DFT results

Calculations on scheelite zirconium germanate with r²SCAN+rVV10 yield a calculated band gap of 4.57 eV.
With hybrid DFT (HSE06), we obtain for AgCdInSe3 (silver cadmium indium selenide) in Cm a calculated smallest direct band-gap energy Eg,dir of 0.74 eV.
With r²SCAN+U, we obtain for K2Cu9CdV6O26 in Pm (remark: the magnetic order is undecided) a net magnetic moment μ of 0.02 μB per atom.
Calculations on La3ScO6 (lanthanum scandium oxide) in R-3 with DFT (r2SCAN) yield a net magnetic moment μ of 0.00 μB per atom.